First-principles data

Crystal, Space group, Case, Functional, Remark, Result
hydroxylated monoclinic ZrO2(-111) with 4.5 bridging OH nm⁻², -, "reaction O-H* + HfCl4 → O-HfCl3* + HCl at a full inhibitor layer of trimethoxy(propyl)silane (bound by Si(nPr)(OMe)3 + H* → SiC5H13O2* + CH4O; 2.3 per nm²), less one molecule per cell,, surface cell area 1.33 nm², p = 10 Pa", transition-state theory on optB88-vdW//r2SCAN+rVV10, not checked against measurements; with estimated vibrations, "Ea,des of the gaseous product at 250 °C (Arrhenius) 0.42 eV; log10 of the desorption rate constant of the gaseous product in s⁻¹ at 250 °C 11.1"
a-InGaZnO (In:Ga:Zn = 2:1:1), -, "In atom (bonded to 6 O at 2.09 to 2.27 Å), undefected host, quenched structure no. 7", r2SCAN with semicore states, "such values missed their lab check, which had only other elements; a learned potential made the glass", C_Q (e²qQ/h) of ¹¹⁵In -122 MHz
Ge(001)-(2×1) with all other surface sites capped by H, -, "reaction GeH3* + H* → GeH2* + H2(g) (elimination from an adsorbed fragment; the group's H leaves with the other site's H) at the two atoms of one dimer (Ge-GeH3 and Ge-H), 2.56 nm² slab cell", HSE06-D3(BJ)//r2SCAN+rVV10, "not checked against measurements; a lower path may exist; may be too high, as the path was followed without spin", activation energy 2.06 eV
"N atom transfer from adsorbed CCN to the Si-terminated (112) surface of tetragonal WSi2, leaving C2*", -, -, r2SCAN+rVV10//rev-vdW-DF2, the same calculation in rev-vdW-DF2 missed its lab check; a much lower path may exist, "intrinsic activation energy of the surface step, from the adsorbed reactant 1.77 eV"
wurtzite InN, P63mc, W on In's site, hybrid DFT (HSE06), a further charge may be stable; this method missed its lab check, highest stable charge state 3 e; lower limit of the stable charge states 0.00 e
a-InGaZnO (In:Ga:Zn = 1:3:2), -, "Zn atom (bonded to 4 O and 1 H; to 4 O without the defect; 1.84 Å from the defect) at an O vacancy holding one H (charge +1; as H on metal; the missing O was bonded to 2 Ga and 1 Zn; nearest metals Ga at 1.7 Å, Zn at 1.9 Å, Ga at 2.1 Å, Ga at 2.9 Å and In at 3.5 Å)", HSE06 on r2SCAN geometries, such values missed their lab check; a learned potential made the glass, zinc-67 quadrupolar coupling C_Q 15.7 MHz
amorphous Si3N4 with 4.3 NH2 and 4.3 NH per nm², -, "reaction N-H* + Ru(tmm)(CO)3 → N-Ru(CO)3(tmm·H)* (Ru(tmm)(CO)3 = tricarbonyl(trimethylenemethane)ruthenium) at a full inhibitor layer of HCOOH (bound by HCOOH + NH2* → CHO2* + NH3; 4.3 per nm²), less one molecule per cell,, 1.16 nm² cell", ωB97M-V//r2SCAN+rVV10, "not checked against measurements; from a constrained structure, not a true saddle; its edge-sharing tetrahedra may be unusually reactive; one patch of a glass that a learned potential made; the slab has a lower form; the true top may be higher", "ETS relative to the separated reactants 0.86 eV; reaction barrier from the adsorbed state 1.54 eV; inhibitor-induced shift in transition-state energy (inhibited minus uninhibited surface, each at its best site) 0.31 eV"
α-cristobalite SiO2(101) with 4.9 single silanols per nm², -, "surface O atom (bonded to Si, and to Hf of the adsorbate; 0.4 Å below the adsorbate-free surface's top heavy atom) beside the adsorbed product of the step Hf-O-H* + GaMe3 → Hf-O-GaMe2* + CH4 (earlier: HfCl4 binds at O-H and loses Cl as HCl, then H2O replaces the grafted group's Cl with OH, releasing HCl (three times)), coverage 0.61 per nm²", r2SCAN ΔSCF on r2SCAN+rVV10 geometries, "its lab check passed, but had no case like this; the product may have lower forms", "O 1s binding energy (referenced to the vacuum level of the adsorbate-free surface, calibrated to one measured line) 537.18 eV; O 1s binding energy shift relative to the substrate peak -0.79 eV; O 1s CLS in the initial-state approximation, relative to the substrate peak -0.24 eV; O 1s final-state shift vs. the substrate line -0.55 eV"